DFT results

Compound	Case	Functional	Remark	Result
hydroxylated α-Al2O3(0001), with 15.3 bridging OH per nm²	reaction O-AlMeCl* + H2O2 → O-AlCl(OMe)* + H2O (oxidant's insertion; following O-H* + AlMe2Cl → O-AlMeCl* + CH4; the grafted Al is bonded to one O and two OH of the surface), simulation box cross-sectional area: 1.37 nm2	HSE06-D3(BJ)//r2SCAN+rVV10	not checked against measurements	overall ΔE‡ including the desorption step (greatest rise from any state to any that follows it) 0.94 eV
C diffusion into the Sc-terminated ScSi(010) surface	axes c < a < b, 1.7 C atoms/nm², from its most stable site up to 2.15 Å deep to that 2.15 to 4.3 Å deep	rev-vdW-DF2	not checked against measurements; a host atom moved far off its site	overall activation energy (no ZPE) 1.65 eV; barrier zero-point correction ΔZPE 0.02 eV; pre-exponential factor k_0 of the rate coefficient at 300 °C 3.4e+12 s⁻¹
β-ZrF4(100) decorated with a single ZrF4 unit	ligand transfer F* + BCl3 → Cl* + BFCl2, which hands Cl to the added Zr atom (originally bonded to 6 F), periodic surface cell, 1.54 nm² in area	RPBE//r2SCAN+rVV10	r2SCAN+rVV10 missed its lab check on barriers; a more strongly bound state lies off this path	E_a,overall (largest rise from any state to a later one, incl. desorption) 0.43 eV
inward diffusion of N at the Si-terminated NiSi2(111) surface	the most weakly bound atom of an adsorbed layer of 5.9 N atoms/nm² (3 per cell), with the others left on the surface, from its most stable site up to 2.58 Å deep to that 2.58 to 5.16 Å deep	rev-vdW-DF2	not checked against measurements; the layer reconstructs the surface, and other reconstructions may be lower; a whole plane shifted sideways, so it may depend on the slab's size	overall activation energy (no ZPE) 1.73 eV; barrier zero-point correction ΔZPE -0.03 eV; pre-exponential factor k_0 of the rate coefficient at 300 °C 9.1e+12 s⁻¹